At the rVV10 level, Ca2VI6 (P-31m) shows a V/N of 37.5 Å³ per atom.